{"compound": "AlCrSnO6", "space_group": "P42nm", "method": "r²SCAN+U", "average on-site IFC (Al) [N/m]": 249, "average on-site IFC (Cr) [N/m]": 383, "average on-site IFC (Sn) [N/m]": 387, "average on-site IFC (O) [N/m]": 238}
{"compound": "Ca3SiO", "space_group": "Imma, #74", "method": "r²SCAN with spin–orbit coupling", "remark": "The undoped crystal's own electrons and holes change the coefficient by 10 μV/K or more up to 10¹⁸ per cm³ at 600 K and up to 10¹⁹ at 900 K, and the second set's often at heavier doping and lower temperature too. Those values hang on the gap, and on giving electrons and holes the same relaxation time. r2SCAN usually makes a gap too narrow. HSE06 gives these bands a gap of 0.58 eV", "intrinsic Seebeck coefficient along the a axis at 300 K [uV/K]": -91, "intrinsic Seebeck coefficient along the a axis at 600 K [uV/K]": 2, "intrinsic Seebeck coefficient along the a axis at 900 K [uV/K]": 28, "undoped b-axis Seebeck coefficient at 300 K [uV/K]": 37, "undoped b-axis Seebeck coefficient at 600 K [uV/K]": 66, "undoped b-axis Seebeck coefficient at 900 K [uV/K]": 70}
{"compound": "NiSb2F12", "space_group": "P-1", "system": "at 300 K", "method": "r²SCAN+U+rVV10", "upper cut-off frequency enclosing 50% of the integrated spectral thermal conductivity κ(ω) for 100 nm grains [cm⁻¹]": 53, "upper cut-off frequency enclosing 90% of the integrated spectral thermal conductivity κ(ω) for 100 nm grains [cm⁻¹]": 220}
{"compound": "orthorhombic PrGaO3", "system": "at 300 kelvin", "method": "r²SCAN", "phonon thermal conductivity (κ_ph) [W/(m K)]": 5.8, "isotope-pure lattice thermal conductivity (LTC) [W/(m K)]": 5.8, "lattice thermal conductivity of a polycrystal with 100 nm grains [W/(m K)]": 3.9, "lattice heat diffusivity [mm²/s]": 2.1, "volumetric heat capacity at constant volume [MJ/(m³ K)]": 2.83, "specific-heat-weighted anharmonic phonon linewidth in percent of frequency": 2.7}